Compound, Symmetry, Functional, Remark, Density ρ [g/cm³], Average nearest-neighbor distance ⟨dNN⟩ [Å], Cell length a [Å], c-axis length [Å], Average distance from the V site to its 6 nearest neighbors [Å]
HfTiVN3, P3m1, DFT-PBE, doubtful, 8.792, 2.140, 3.075, 7.367, 2.122